Simulation summary

r²SCAN predicts that tetragonal LiBeP (No. 129) (300 K) has an upper cut-off frequency enclosing 50% of the integrated spectral thermal conductivity κ(ω) for 100 nm grains of 162 cm⁻¹ and an upper cut-off frequency enclosing 90% of the integrated spectral thermal conductivity κ(ω) for 100 nm grains of 295 cm⁻¹.
r²SCAN predicts that cubic MnAlCr₄S₈ (No. 216) (300 K) has an upper cut-off frequency enclosing 50% of the integrated spectral thermal conductivity κ(ω) for 100 nm grains of 75 cm⁻¹ and an upper cut-off frequency enclosing 90% of the integrated spectral thermal conductivity κ(ω) for 100 nm grains of 204 cm⁻¹.
r²SCAN+U predicts that orthorhombic Co₂O₃ (No. 61) (300 K) has an upper cut-off frequency enclosing 50% of the integrated spectral thermal conductivity κ(ω) for 100 nm grains of 170 cm⁻¹ and an upper cut-off frequency enclosing 90% of the integrated spectral thermal conductivity κ(ω) for 100 nm grains of 304 cm⁻¹.
r²SCAN gives cubic NiInCr₄Se₈ (No. 216) (300 K) an upper cut-off frequency enclosing 50% of the integrated spectral thermal conductivity κ(ω) for 100 nm grains of 58 cm⁻¹ and an upper cut-off frequency enclosing 90% of the integrated spectral thermal conductivity κ(ω) for 100 nm grains of 131 cm⁻¹.